compound, case, functional, remark, result
OH-terminated α-cristobalite SiO2(101) with 4.9 single Si-OH groups per nm², "band of the C-O stretch of O bonded to C and Hf (mixed with the rock of CH3 bonded to C; the higher in wavenumber of 2 such; one mode per cell) at the reacting site after the step O-H* + Hf(OiPr)4 → O-Hf(OiPr)3* + iPrOH, in-plane cell area of 1.6 nm²", rev-vdW-DF2, such values missed their lab check in r2SCAN+rVV10; the product may have lower forms, harmonic vibrational frequency 1135 cm⁻¹
aqueous half-reaction [NiCl(H2O)5]²⁺ + e⁻ ⇌ [NiCl(H2O)5]⁺, -, r²SCAN-D4/SMD//B3LYP-D4 with 12 explicit outer waters, the method's mean absolute error on like measurements is 0.30 V, standard reduction potential E° versus the standard hydrogen electrode 1.89 V
amorphous InGaZnO_x (In/Ga/Zn molar ratio 1/1/2), "O atom (bonded to 1 In and 2 Zn; 3.88 Å from the defect) at an O vacancy with one H 3.4 Å away (charge -1; as H on metal; the missing O was bonded to 1 Ga and 3 Zn; the metals nearest to the vacant site are Zn at 1.5 Å, Ga at 1.6 Å, Zn at 2.8 Å, Zn at 3.3 Å and Zn at 3.4 Å)", r2SCAN, "such values missed their lab check; a learned potential made the glass; metals trap two of the electrons, and in HSE06 such forms are almost never as stable as charge +1", NQCC C_Q for ¹⁷O 5.72 MHz; quadrupolar asymmetry 0.23
amorphous InGaO_x (In/Ga = 1/5), "O atom (of a hydroxyl; neighbours Ga at 1.91 Å (which has 4 O), Ga at 1.97 Å (5 O); H at 0.999 Å; 1.0 Å from the defect) at interstitial H (charge +1; as a hydroxyl; nearest metals Ga at 2.3 Å, Ga at 2.4 Å, Ga at 2.5 Å, In at 3.1 Å and In at 3.2 Å), broadening = 1 eV, energy calibrated to expt. ZnO peak", LAK with a full core hole on r²SCAN geometries, such values missed their lab check; a learned potential made the glass, photon energy at which the O K-edge absorption cross section first reaches 0.25 Mb 534.23 eV; absorption-weighted mean photon energy ⟨E⟩ at the O K edge from 528 to 548 eV 539.59 eV; O K-edge absorption peak energy (single peak) 539.1 eV
HCO adsorbed on Ir(111) precovered with 1.2 (EtCp) per nm², 1.61 nm² cell, rev-vdW-DF2, this method missed its lab check on clean surfaces, "reaction energy to form it from the gases CH4, H2O and H2 1.19 eV"
(0001) LaF3, "reaction La(OH)3* → La vacancy + La(OH)3(g) at a top La atom (originally bonded to 9 F), surface area of 1.33 nm² per cell", HSE06-D3(BJ)//r²SCAN+rVV10, not checked against measurements, E_des of the etch product 6.14 eV
a free-standing (111) film of 6 cation layers cut from polar orthorhombic (Pca21) ZrO2, "polar axis c, with 1 × (OH⁻ added on the positive face and H⁺ added on the negative face), doped with 1 Si for Zr per 46 Å² cell, dopants in the outermost cation layer at the polarization's negative face", one-shot HSE06 on r²SCAN+rVV10 orbitals and geometries, not checked against measurements; includes a lasting rearrangement of the host; sensitive to the arrangement of H; the k-mesh can miss a band edge, ionization energy at the positive polar face 7.29 eV; ionization potential of the negatively polarized surface 7.63 eV; electron affinity (EA) on the face with positive polarisation charge 2.27 eV; electron affinity (negative polarization face) 2.61 eV; calculated energy band gap (counting any surface states) 5.0 eV
reaction TiCpCl3* + SiI3* → TiCpCl2* + SiClI3* on Si/Ti-terminated Ti5Si3(0001), -, optB88-vdW//rev-vdW-DF2, "the same calculation in rev-vdW-DF2 missed its lab check; the program warned about an electronic state; the path may rise further; a much lower path may exist; only an estimate, as no saddle converged; further bonds break past the saddle", activation barrier with respect to the separately adsorbed reactants 1.75 eV